First-principles data

Calculations on Sn incorporated on the Nb sublattice in tetragonal Ti₂NbN₃ (I4/mmm) (1 in 5) with PBE+rVV10L yield an electronic DOS in a window of about ±0.4 eV centered on the Fermi energy of 0.436 states/eV per atom. Calculations on the rhombohedral Cd₂PI (11-20) surface (R3m) (8.7 Å film) with DFT-LDA (remark: doubtful: it includes the strain energy of another functional's geometry) yield a surface formation energy of 0.40 J/m^2.